Simulation summary

BiSb3S8 (Cm)
functional: r²SCAN+D3(BJ)
enthalpy of formation: -0.35 eV per atom

AuMn4C2As (P-6m2)
functional: MACE-MPA-0 (machine-learned potential)
enthalpy of formation: -0.07 eV per atom